Calculated properties

With HSE06, we obtain for a (110)-oriented film of ordered Hf$_{0.5}$Zr$_{0.5}$Ag (roughly 7 Å in thickness, outermost Zr sites occupied by Lu) a density of electronic states g(E) within roughly 0.2 eV on either side of the Fermi level of 0.658 states/eV per atom.

Calculations on GaAl$_{3}$AsPSb$_{2}$ in Cm with MS2 (remark: doubtful) yield an electron band mass of 0.31 m₀.

With HSE06, we obtain for a neutral Ca interstitial in Ca3Sn in P63/m (24-atom cell) a density of electronic states g(E) within roughly 0.4 eV on either side of the Fermi level of 0.445 states/eV per atom.

Calculations on RbNbCl6 in R-3 with r2SCAN yield a formation energy per atom of -1.75 eV per atom.